ordered In₀.₇₅Al₀.₂₅As₀.₇₅Sb₀.₂₅ (space group Pmm2)
functional: SCAN
calculated band gap: 0.22 eV

BaSr3Co2Pd2N2 (space group Fmmm), +0.5% biaxial strain in the (010) plane
functional: PBEsol+DMFT
calculated band gap: 0.00 eV

stannite-type Cu₂CdSnTe₄, +1.6% strain along the [001] axis, no transverse cell relaxation
functional: revPBE0
calculated band gap: 1.33 eV

ordered Ga₀.₂₅Al₀.₇₅P₀.₂₅As₀.₇₅ (space group Cm), under biaxial strain of -1.5% in the (010) plane
functional: vdW-DF2
calculated band gap: 1.06 eV

ordered W₀.₇₅Mo₀.₂₅Se₂ (space group P-6m2)
functional: MN12-SX
calculated band gap: 1.34 eV

ordered Ta₃Te₁.₅S₀.₅ (space group Amm2)
functional: HSE06+D3(BJ)
calculated band gap: 0.00 eV

ordered Si₀.₅Ge₀.₅O₂ (space group P1), at 2 GPa
functional: GLLB-SC
calculated band gap: 7.79 eV

Y₂ZrAg₃ (space group P-3m1), cell parameters taken from Y₂ZrRh₃
functional: PBEsol
calculated band gap: 0.00 eV

ordered In₀.₂₅Al₀.₅Ga₀.₂₅As₀.₅Sb₀.₅ (space group Pm), under biaxial strain of -0.75% in the (010) plane
functional: HISS+SOC
calculated band gap: 0.89 eV

In₄GaAlNP₅ (space group Cm)
functional: r2SCAN
calculated band gap: 0.00 eV

CsInTe (space group P3m1)
functional: r²SCAN0
calculated band gap: 2.28 eV

La₄Cu₄O₄SSe₃ (space group P4mm)
functional: DD-RSH-CAM+SOC
calculated band gap: 3.18 eV